| crystal | system | theory | remark | result |
|---|---|---|---|---|
| amorphous InGaZnO4 of low density (5.53 g/cm³) | 12 non-hydroxyl O atoms (those within 4 Å of the defect) at interstitial H (charge +1; as a hydroxyl; nearest metals Ga at 2.3 Å, Ga at 2.3 Å, Zn at 2.5 Å, In at 2.9 Å and In at 3.0 Å) | r2SCAN | not checked against measurements; a learned potential made the glass; includes a lasting rearrangement of the glass; without the cell's charged background, about 0.2 eV higher per unit of positive charge | mean initial-state ΔEB(O 1s) relative to the same atoms with no defect 0.06 eV |
| amorphous SiO2 with 4.1 OH per nm² | reaction O-[C2H6ClSi]* + Ru(EtCp)2 → O-Ru(EtCp)* + [C2H6ClSi]EtCp (Ru(EtCp)2 = bis(ethylcyclopentadienyl)ruthenium) at a full inhibitor layer of dichlorodimethylsilane (bound by SiMe2Cl2 + H* → SiC2H6Cl* + HCl; 2.8 per nm²), less one molecule per cell,, 1.45 nm² cell, gas at 10 Pa | transition-state theory on r2SCAN+rVV10 | not checked against measurements; from a constrained structure, not a true saddle; one patch of a glass that a learned potential made; the slab has a lower form; with estimated vibrations | log10 of the attempt frequency for reaction from the adsorbed state in s⁻¹ at 250 °C 11.1; log10 of the forward rate constant from the adsorbed state (s⁻¹) at 250 °C -17.3 |